DFT results

* atomic O adsorbed on fluorinated α-Al2O3(0001), with 15.3 bridging F per nm², areal density of adsorbates: 0.73 nm⁻²: r2SCAN+rVV10 (remark: at best metastable, as a reacted form is lower in r2SCAN+rVV10) deformation energy of the surface 0.00 eV, interaction energy of the deformed adsorbate and surface -0.10 eV, E_ads,nl (nonlocal dispersion part of the adsorption energy) -0.05 eV, ΔE_ZPE on adsorption 0.01 eV
* gas-phase abstraction Ir(MeCp)(chd) + NH2 → Ir(cyclo[CH2CHCHCHCHCH])(MeCp) + NH3, chd: 1,3-cyclohexadiene: transition-state theory with Eckart tunneling on PBE0-D3(BJ)//ωB97X-D3(BJ) (remark: not checked against measurements) common logarithm of the high-pressure limiting rate coefficient in cm³ molecule⁻¹ s⁻¹ at 100 °C -14.0, common logarithm of the high-pressure limiting rate coefficient in cm³ molecule⁻¹ s⁻¹ at 200 °C -13.9, common logarithm of the high-pressure limiting rate coefficient in cm³ molecule⁻¹ s⁻¹ at 300 °C -13.8, common logarithm of the high-pressure limiting rate coefficient in cm³ molecule⁻¹ s⁻¹ at 400 °C -13.7
* Mo(CO)6 on clean Cu(111), coverage 1.14 × 10¹⁴ cm⁻², molecular state: r2SCAN+rVV10 (remark: at best metastable, as a reacted form is lower in r2SCAN+rVV10) deformation energy of the surface 0.00 eV, E_def(adsorbate) 0.01 eV, interaction energy of the deformed adsorbate and surface -0.45 eV, E_ads,nl (nonlocal dispersion part of the adsorption energy) -0.41 eV
* bare Si(100), with buckled dimers (p(2×2)), surface Si atom (bonded to 3 Si, and to S of the adsorbate; 0.4 Å below the adsorbate-free surface's top heavy atom) beside reacted SF6 (split into F3S (on Si) and 3 × F (on Si)), coverage 0.85 per nm²: r2SCAN on r2SCAN+rVV10 geometries (remark: other products may be lower) net Bader charge of the silicon atom in the ground state 0.31 e, Si Bader charge (core-hole state, incl. hole charge) -0.82 e
* surface reaction SiF3I* → SiF2I* + F* on the Si-terminated MnP-type RhSi(011) surface (axes b < a < c): RPBE//rev-vdW-DF2 (remark: not checked against measurements) ΔE of reaction with adsorbates at infinite separation -1.04 eV
* gas-phase dissociative electron attachment e⁻ + Ir(EtCp)(CO) → Ir(CO) + EtCp⁻: ωB97M-V//ωB97X-D3(BJ) (remark: not checked against measurements; a ground state's spin is unsure) thermochemical onset at 0 K 1.54 eV
* gas-phase dissociation AuMe(PF3)⁺ → Au(PF3) + CH3⁺: ωB97M-V//ωB97X-D3(BJ) (remark: not checked against measurements) dissociation energy (T = 0 K) 4.08 eV
* Ni3Sn [Pmmn, orthorhombic], (011)-oriented top face, current lying in the (011) plane and normal to [100], single-crystalline, specularity p = 0, a axis shorter than b: r2SCAN + a Boltzmann size-effect model (remark: not checked against measurements; its bulk resistivity comes from a calculation that missed its lab check) line resistivity at 295 K (5 nm CD, aspect ratio 1) 26.5 μΩ·cm, line resistivity at 295 K (10 nm CD, aspect ratio 1) 17.7 μΩ·cm, line resistivity at 295 K (20 nm CD, aspect ratio 1) 13.1 μΩ·cm
* (101) surface of α-cristobalite SiO2 with a single-silanol density of 4.9 nm⁻², Xe atom (in FXe; bonded to F, and to O of the surface) of reacted XeF2 (split into FHOXe (with OH from the slab, with no bond to the surface) and F (on Si)), adsorbed at an areal density of 0.61/nm²: r2SCAN+rVV10 (remark: other products may be lower) bonded Xe–F distance 2.02 Å, Xe–O bond length to the surface 2.08 Å, height above the topmost non-hydrogen atom of the adsorbate-free surface 2.8 Å
* amorphous InGaZnO4 of low density (5.24 g/cm³), In atom (neighbours O at 2.08, 2.08, 2.23, 2.40 and 2.47 Å; nearest metal Zn at 2.98 Å; 3.77 Å from the defect) at an O vacancy holding one H (charge 0; as H on metal; the missing O was bonded to 2 Ga and 1 Zn; nearest metals Ga at 1.7 Å, Ga at 1.8 Å, Zn at 3.1 Å, Zn at 3.4 Å and In at 3.8 Å): HSE06 on r2SCAN geometries (remark: not checked against measurements; a learned potential made the glass; this method's Ga and In couplings were 30 to 70% too small in two measured radicals; the isotropic part lacks core polarization; this form is never the stable one in HSE06) a_iso(¹¹⁵In) 963 MHz, ¹¹⁵In hyperfine coupling tensor principal component (smallest in magnitude) 918 MHz, ¹¹⁵In A-tensor principal value (middle by absolute value) 924 MHz, ¹¹⁵In hyperfine coupling tensor principal component (largest in magnitude) 1046 MHz
* HF-induced Si–O scission of Si(NHSiH3)(OSiH3)(OH)-OSiH3 (SiON cluster model) in water, with 3 extra explicit water molecules and 1 M etchant, via an associative route: ωB97M-V/SMD//B3LYP-D4 (remark: this method missed its lab check; the change with temperature is unreliable) Gibbs energy of activation at 80 °C taken as the largest increase from the reactants or any preceding minimum 66.2 kJ mol⁻¹, common logarithm of the transition-state theory (TST) rate per bond per second in 1 molar etchant at 80 °C 3.1
* isolated neutral Pd–Pb diatomic system, for the lowest-energy unrestricted determinant found: scalar-relativistic r2SCAN (remark: spin-contaminated, so the true ground state's may differ) twice the total spin projection (2S_z) at 0.6 Å 0.00